Calculated properties

## CFLa<sub>2</sub> (space group R-3m, rhombohedral)
r2SCAN meta-GGA results
La-site V<sub>zz</sub>: 6.33 ×10²¹ V/m²
EFG asymmetry parameter η at the La site: 0.00
modulus of the lanthanum nuclear quadrupole coupling e²Qq/h: 31.5 MHz
maximum lanthanum nuclear quadrupole resonance (NQR) frequency: 6.76 MHz
C-site V<sub>zz</sub>: 0.31 ×10²¹ V/m²
EFG asymmetry parameter η at the C site: 0.00